Calculated properties

Calculations on Be2Zn2STe3 [Pmm2] (under an applied pressure of 1 GPa) with PBEsol yield a directional harmonic mean hole mass ⟨1/mh*⟩⁻¹ of 0.283 m_e and a median photon energy of the optical transitions of 5.025 eV.